DFT results

Compound & Case & Functional & Remark & Passivation reaction energy (negative if exothermic) exchanging atoms with F2 molecules and O2 molecules (Fermi level at mid-gap of monolayer WSe2) [eV] \\
\hline
O dangling bond (backed by two Al) with F in place of the O near the interface of amorphous Al2O3 on monolayer WSe2 & 1.5 Å into the amorphous Al2O3 from interface 1 & r2SCAN+rVV10 & one site in one model; not checked against measurements & -2.16 \\